Calculated properties

DFT (r2SCAN) gives Ca5AgZn4 in P4/mmm a mean Bader charge (Ca) of 1.30 e, a mean Bader charge (Ag) of -1.33 e and a mean Bader charge (Zn) of -1.29 e.
DFT (r2SCAN) predicts that WAl2 in Cmcm has a states at the Fermi level per eV per atom of its element (W 5d) of 0.61 and a states at the Fermi level per eV per atom of its element (Al 3p) of 0.058.